DFT results

With HSE, we obtain for interstitial carbon close to the interface of SiO2 with the (1-100) face of 4H-SiC (0.1 Å into the amorphous SiO2 from interface 1, bonded to 1 C + 1 O + 1 Si at charge +2, bonded to 1 C + 3 Si at charge -2) (remark: one site in one model) a M_tot (spin) for charge state +2 of 0.00 Bohr magnetons, a closest-neighbor bond length of the C atom, to O, charge state +2 of 1.306 Å and a net atomic charge on the C atom from IAO population analysis, charge state +2 of 0.07 e.